First-principles data

Cr3Si-type Ti3Pt / r2SCAN / mass density: 8.82 g/cm^3 / energy above the lowest-energy combination of other phases: -117 meV atom⁻¹ / cohesive energy per atom: 5.63 eV per atom / density of states at the Fermi energy: 0.71 per eV per atom
Y4CoCu3 [Pm] / r2SCAN / net spin moment: 0.00 μB/atom